First-principles data

At the r2SCAN+rVV10 level, hexafluoroacetylacetone (enol) adsorbed on amorphous SiO2 with 4.1 OH per nm² (undissociated, 0.69 molecules/nm²) (remark: one small patch, and a learned potential made the glass; the surface is metastable, as it has a lower form) shows an O-H(surf)···O hydrogen bond length (shortest, H···O) of 1.84 Å, a largest Δd(C-F) on adsorption of 0.021 Å, a largest Δd(O-H) on adsorption of -0.014 Å and a largest C-C bond length change upon adsorption of -0.013 Å.